Calculations on Mn3CoAs4 in P2/m with r2SCAN yield a mean Bader charge (Mn) of 0.88 e, a mean Bader charge (Co) of 0.29 e and a mean Bader charge (As) of -0.73 e. With r2SCAN, we obtain for Zr2Mo3Ge4 in P21/c a mean Bader charge (Zr) of 1.48 e, a mean Bader charge (Mo) of 0.26 e and a mean Bader charge (Ge) of -0.93 e. With r2SCAN, we obtain for Ba2Pt3Ga in Pmm2 a mean Bader charge (Ba) of 1.32 e, a mean Bader charge (Pt) of -0.99 e and a mean Bader charge (Ga) of 0.31 e. With r²SCAN+rVV10, we obtain for triclinic C13H11BrN2O in P-1 a mean Bader charge (C) of 0.20 e, a mean Bader charge (H) of 0.12 e, a mean Bader charge (O) of -1.22 e, a mean Bader charge (N) of -1.29 e and a mean Bader charge (Br) of -0.08 e. Calculations on hexagonal ScCo6Ge6 in P-62m with r2SCAN yield a mean Bader charge (Sc) of 1.57 e, a mean Bader charge (Co) of -0.19 e and a mean Bader charge (Ge) of -0.07 e. Calculations on Ba13Sn8Si6P22 in I-42m with r²SCAN+rVV10 yield a mean Bader charge (Ba) of 1.38 e, a mean Bader charge (Sn) of 0.45 e, a mean Bader charge (Si) of 2.02 e and a mean Bader charge (P) of -1.53 e. With r2SCAN, we obtain for tetragonal YCo2GeSi in I4mm a mean Bader charge (Y) of 1.72 e, a mean Bader charge (Co) of -0.50 e, a mean Bader charge (Ge) of -0.62 e and a mean Bader charge (Si) of -0.11 e. Calculations on tetragonal Nb6RuPd in I4/mmm with r2SCAN yield a mean Bader charge (Nb) of 0.40 e, a mean Bader charge (Ru) of -1.26 e and a mean Bader charge (Pd) of -1.11 e. With r2SCAN, we obtain for rhombohedral Sc2BiSe in R3m a mean Bader charge (Sc) of 1.53 e, a mean Bader charge (Bi) of -1.47 e and a mean Bader charge (Se) of -1.60 e. Calculations on orthorhombic BaCa2PdO5 in Immm with r2SCAN yield a mean Bader charge (Ba) of 1.56 e, a mean Bader charge (Ca) of 1.56 e, a mean Bader charge (Pd) of 1.46 e and a mean Bader charge (O) of -1.23 e. With r2SCAN, we obtain for orthorhombic Ir2Zn5Ga in Immm a mean Bader charge (Ir) of -1.14 e, a mean Bader charge (Zn) of 0.33 e and a mean Bader charge (Ga) of 0.61 e. Calculations on tetragonal La2PdCu3Ge4 in P-4m2 with r2SCAN yield a mean Bader charge (La) of 1.56 e, a mean Bader charge (Pd) of -0.69 e, a mean Bader charge (Cu) of -0.26 e and a mean Bader charge (Ge) of -0.41 e. Calculations on cubic V6GaP in Pm-3 with r2SCAN yield a mean Bader charge (V) of 0.47 e, a mean Bader charge (Ga) of -1.18 e and a mean Bader charge (P) of -1.65 e. With r2SCAN, we obtain for WCoRu2 in P4/mmm a mean Bader charge (W) of 0.87 e, a mean Bader charge (Co) of -0.07 e and a mean Bader charge (Ru) of -0.40 e. Calculations on tetragonal UCuPO in P4/nmm with r2SCAN yield a mean Bader charge (U) of 2.20 e, a mean Bader charge (Cu) of 0.21 e, a mean Bader charge (P) of -1.13 e and a mean Bader charge (O) of -1.29 e. Calculations on SrWON2 in P1 with r2SCAN yield a mean Bader charge (Sr) of 1.59 e, a mean Bader charge (W) of 2.69 e, a mean Bader charge (O) of -1.32 e and a mean Bader charge (N) of -1.48 e.